First-principles data

FeZrCl6 (space group #163), neutral vacancy on the Zr sublattice (VZr) by r²SCAN+rVV10 -> vacancy-induced Δμ_tot 2.99 μ_B